Calculated properties

Calculations on Ba5Pd4As4 in Immm, #71 (temperature: 1200) with PET-MAD, by classical dynamics at 300 K yield a linear thermal expansion at 300 K in dynamics under a universal potential of 15.6 10⁻⁶/K.